First-principles data

According to DFT (r2SCAN), the Be-Fe pair (Be_i–Fe_Ga) in GaN (charge +2, Cs symmetry, local vibrational mode: the 3rd highest of 5, in a phonon gap) has a squared amplitude of the normalised mass-weighted eigenvector on a Ga atom 2.27 Å from the defect Be, smaller of 2 such values of 0.03 and an inclination to the c axis of the motion of the beryllium atom in the defect of 1 degrees.
According to DFT (r2SCAN), N on C's site next to P on Si's site in 4H-SiC (P63mc) (4H polytype, charge 0, Cs symmetry, local vibrational mode: the 3rd highest of 3, mostly of atoms other than the defect's P and N, in a phonon gap) has a kinetic energy fraction of the mode localised on the largest contributor of the 3 C neighbours at 1.80 Å from the defect P of 0.23, a 2nd largest fractional contribution to the mode kinetic energy among the 3 C neighbours 1.80 Å away from the P of the defect of 0.19, a 3rd highest kinetic energy distribution (KED) fraction among the 3 carbon atoms 1.80 Å from the defect's phosphorus of 0.13, a fraction of the mode's kinetic energy on a Si atom 2.52 Å from the defect's P atom (larger fraction of 2 such atoms) of 0.08, a squared amplitude of the normalised mass-weighted eigenvector on a Si atom 2.52 Å from the defect P, smaller of 2 such values of 0.06 and a mode KE fraction on one Si (2.51 Å from defect P) of 0.05.
At the DFT (r2SCAN) level, the F-B pair (F_O–B_Mg) in MgO (charge -1, C1 but nearly Cs symmetry, local vibrational mode: the only one, mainly a stretch of O-B) shows a fraction of the mode's kinetic energy localized on the defect's B atom of 0.51, a normalized kinetic energy distribution (KED) weight in the mode for a neighboring O atom 1.42 Å away from the defect's B of 0.47 and an angle of the mode eigenvector to a ⟨110⟩ axis at the defect's boron atom of 17 degrees.
According to DFT (r2SCAN), the H-C pair (H_i–C_As) in CuAu-I ordered In0.5Ga0.5As (P-4m2) (In and Ga in alternate (001) planes (the real alloy is mostly random), charge 0, Cs symmetry, local vibrational mode: the 5th highest of 6) (remark: the structure may be metastable in r2SCAN) has a fraction of the mode's kinetic energy localized on the defect's C atom of 0.78, a fraction of the mode's kinetic energy localized on the defect's H atom of 0.16, a kinetic energy distribution (KED) fraction for the more strongly contributing of 2 In atoms located 2.21 Å from the defect C of 0.03, a proportion of the vibrational mode's kinetic energy carried by an In neighbour 2.21 Å away from the C of the defect (lesser share of 2 such neighbours) of 0.03 and an inclination to the c axis of the motion of the carbon atom in the defect of 90 degrees.
At the DFT (r2SCAN) level, the N-Ga pair (N_As–Ga_As) in GaAs (charge -1, Cs symmetry, local vibrational mode: the highest of 3) (remark: the cell may be too small) shows a fraction of the mode's kinetic energy localized on the defect's N atom of 0.94, a mode KE fraction on one Ga (2.05 Å from defect N) of 0.03 and an angle of the mode eigenvector to a ⟨111⟩ axis at the defect's nitrogen atom of 4 degrees.
According to DFT (r2SCAN), the Co-B pair (Co_i–B_Si) in Si (charge 0, C3v symmetry, local vibrational mode: the 2nd highest of 2, 2-fold degenerate) (remark: less sure, as it changed much in a smaller cell) has a fraction of the mode's kinetic energy localized on the defect's B atom of 0.32, a kinetic energy fraction of the mode localised on the largest contributor of the 3 Si neighbours at 2.15 Å from the defect B of 0.06, a 2nd largest fractional contribution to the mode kinetic energy among the 3 Si neighbours 2.15 Å away from the B of the defect of 0.06 and a 3rd highest kinetic energy distribution (KED) fraction among the 3 silicon atoms 2.15 Å from the defect's boron of 0.04.
According to DFT (r2SCAN), Cu on Zn's site next to interstitial Li in wurtzite ZnO (P63mc) (charge 0, Cs symmetry, local vibrational mode: the 5th highest of 7, mainly a stretch of O-Li, in a phonon gap) has a normalized kinetic energy distribution (KED) weight in the mode for a neighboring O atom 2.13 Å away from the defect's Li of 0.25, a fraction of the mode's kinetic energy localized on the defect's Li atom of 0.14, a normalized kinetic energy distribution (KED) weight in the mode for a neighboring O atom 1.96 Å away from the defect's Li of 0.12, a kinetic energy fraction of the mode localized on an O atom near the defect of 0.08, a kinetic energy distribution (KED) fraction for the more strongly contributing of 2 O atoms located 1.85 Å from the defect Li of 0.06 and a proportion of the vibrational mode's kinetic energy carried by an O neighbour 1.85 Å away from the Li of the defect (lesser share of 2 such neighbours) of 0.05.
According to DFT (r2SCAN), the O-O pair (O_F–O_F) in cubic CaF2 (Fm-3m) (charge +2, Cs but nearly C2v symmetry, local vibrational mode: the only one, mainly a stretch of O-O) has a proportion of the vibrational mode's kinetic energy carried by the other atom of the defect's O pair of 0.51, a proportion of the vibrational mode's kinetic energy carried by one atom of the defect's oxygen pair of 0.49 and an angle between ⟨100⟩ and the displacement of the other of the two O atoms in the defect of 0 degrees.
At the DFT (r2SCAN) level, interstitial B in cubic BN (charge 0, C2v symmetry, local vibrational mode: the 2nd highest of 3, mostly of atoms other than the defect's B) (remark: may lie within the host's longitudinal optical band) shows a normalized kinetic energy distribution (KED) weight in the mode for a neighboring N atom 1.27 Å away from the defect's B of 0.43, a squared amplitude of the normalized mass-weighted eigenvector on a nearby B atom (larger value of 2 such atoms) of 0.22 and a fraction of the mode's kinetic energy on a nearby B atom (smaller contribution of 2 such atoms) of 0.21.
At the DFT (r2SCAN) level, the Zn-C pair (Zn_Al–C_Al) in α-Al2O3 (R-3c) (charge +1, C1 symmetry, local vibrational mode: the 2nd highest of 3) shows a fraction of the mode's kinetic energy localized on the defect's C atom of 0.75, a kinetic energy distribution (KED) fraction for the more strongly contributing of 2 O atoms located 1.30 Å from the defect C of 0.11, a proportion of the vibrational mode's kinetic energy carried by an O neighbour 1.30 Å away from the C of the defect (lesser share of 2 such neighbours) of 0.10 and an inclination to the c axis of the motion of the carbon atom in the defect of 90 degrees.
According to DFT (r2SCAN), the H-Mo pair (H_i–Mo_W) in 2H-WSe2 (2H polytype, at the measured lattice, charge +1, Cs symmetry, local vibrational mode: the 3rd highest of 3 found about its light atoms) has a fraction of the mode's kinetic energy localized on the defect's H atom of 0.99 and an inclination to the c axis of the motion of the hydrogen atom in the defect of 0 degrees.
At the DFT (r2SCAN) level, the Be-B pair (Be_Al–B_Al) in AlN (charge 0, C1 symmetry, local vibrational mode: the only one, in a phonon gap) shows a fraction of the mode's kinetic energy localized on the defect's B atom of 0.16, a normalized kinetic energy distribution (KED) weight in the mode for a neighboring N atom 1.66 Å away from the defect's B of 0.15, a normalized kinetic energy distribution (KED) weight in the mode for a neighboring N atom 1.65 Å away from the defect's B of 0.08, a normalized kinetic energy distribution (KED) weight in the mode for a neighboring N atom 1.60 Å away from the defect's B of 0.04, a normalized kinetic energy distribution (KED) weight in the mode for a neighboring N atom 1.68 Å away from the defect's B of 0.03 and a normalized kinetic energy distribution (KED) weight in the mode for a neighboring N atom 1.70 Å away from the defect's Be of 0.02.